Simulation summary

Crystal, Space group, Functional, Volume [Å³/atom]
tetragonal EuVNiAs₂, I4̄m2, N12, 17.4